First-principles data

[HSE06] V4WTa [Cmmm, no. 65]: volume = 14.3 Å³/atom
[MACE-MPA-0 (machine-learned potential)] GaAlMg3O6 [R3m, no. 160]: volume = 11.3 Å³/atom